Calculated properties

With r2SCAN meta-GGA, we obtain for LuBiF$_6$ [P2$_1$/m] a net moment of 0.00 μB per atom.
With r²SCAN+rVV10, we obtain for LiAgFe$_2$Te$_4$ [P222] a net moment of 0.00 μB per atom.
Calculations on Pt$_2$SeS$_4$ [Cmcm] with r²SCAN+rVV10 yield a net moment of 0.00 μB per atom.
Calculations on Li$_2$Ti$_3$Br$_8$ [P3m1] with r2SCAN meta-GGA yield a net moment of 0.00 μB per atom.
With r2SCAN meta-GGA, we obtain for Na2FeSiS4 [I222] a net moment of 0.50 μB per atom.
Calculations on Fe$_5$Co$_4$Sn [R$\bar{3}$m] with r2SCAN meta-GGA yield a net moment of 2.20 μB per atom.
With r²SCAN+rVV10, we obtain for Rb$_2$CoVS$_4$ [Fddd] (remark: the magnetic order is undecided) a net moment of 0.00 μB per atom.
Calculations on CoF$_3$ [Cmmm] with HSE06 hybrid DFT yield a net moment of 0.00 μB per atom.
With r2SCAN meta-GGA, we obtain for Rh$_3$P [Pnma] a net moment of 0.00 μB per atom.
Calculations on NaNpGeO$_6$ [P312] with r2SCAN meta-GGA yield a net moment of 0.00 μB per atom.
Calculations on NaCoP [P4/nmm] with r2SCAN meta-GGA yield a net moment of 0.19 μB per atom.
Calculations on Na$_3$MnCr$_3$O$_8$ [R$\bar{3}$m] with r²SCAN+U yield a net moment of 0.00 μB per atom.
With HSEsol, we obtain for MgBe2P2 [P-3m1] a net moment of 0.00 μB per atom.
With r2SCAN meta-GGA, we obtain for Ir$_5$Pd$_2$P$_3$ [Cmcm] a net moment of 0.00 μB per atom.
With r²SCAN+U, we obtain for Ba$_2$CoRuO$_6$ [P$\bar{3}$m1] a net moment of 0.00 μB per atom.
With r2SCAN meta-GGA, we obtain for K2CrIr3As4 [C222] a net moment of 0.00 μB per atom.
Calculations on CsZrF$_5$ [Imma] with r2SCAN meta-GGA yield a net moment of 0.00 μB per atom.
With r2SCAN meta-GGA, we obtain for ScZrCu$_2$ [P4/mmm] a net moment of 0.00 μB per atom.
With DFT (PBE), we obtain for Ba$_2$IrZn$_3$As$_4$ [C2/m] a net moment of 0.00 μB per atom.
With r2SCAN meta-GGA, we obtain for BaAg$_2$SnSe$_4$ [I$\bar{4}$2m] a net moment of 0.00 μB per atom.
With r²SCANh, we obtain for LaScS$_3$ [Pnma] a net moment of 0.00 μB per atom.
With PBE+U, we obtain for KFe3O5 [R32] a net moment of 0.00 μB per atom.
With r2SCAN meta-GGA, we obtain for Ba2PdO3 [Immm] a net moment of 0.00 μB per atom.
With r²SCAN+D4, we obtain for Ti$_2$NbSbTe$_5$ [Cm] a net moment of 0.00 μB per atom.
With r²SCAN+rVV10, we obtain for Ba3Sn2O4Te3 [R3m] a net moment of 0.00 μB per atom.
Calculations on CsLiPtSe$_3$ [P6$_3$/mmc] with vdW-DF-cx yield a net moment of 0.00 μB per atom.
With HSEsol, we obtain for SrZn$_2$N$_2$ [P$\bar{3}$m1] a net moment of 0.00 μB per atom.
With r2SCAN meta-GGA, we obtain for YCuOSe [P4/nmm] a net moment of 0.00 μB per atom.
With r2SCAN meta-GGA, we obtain for Cs2SmSc2SbO8 [P-1] (remark: 4f moments left out) a net moment of 0.00 μB per atom.
Calculations on LuFeNi$_2$B$_2$ [Cmmm] with r2SCAN meta-GGA yield a net moment of 0.00 μB per atom.
With DFT (PBEsol), we obtain for KNaTiF$_6$ [P4/nmm] a net moment of 0.00 μB per atom.
Calculations on alpha-GaO(OH) with r2SCAN meta-GGA yield a net moment of 0.00 μB per atom.